Computed values

r2SCAN+rVV10 predicts that a surface Ga atom (bonded to 3 N, and to Pt of the adsorbate; level with the adsorbate-free surface's top heavy atom) beside reacted Pt(MeCp)Me3 (split into C8H13Pt (on Ga and N) and CH3 (on Ga)) on GaN(101̄0) (clean surface) (at a coverage of 1.01/nm²) (remark: other products may be lower) has a Ga-N bond length (min) of 1.84 Å, a distance from Ga to its farthest bonded N neighbor of 1.96 Å and a Ga–Pt bond length to the adsorbate of 2.53 Å.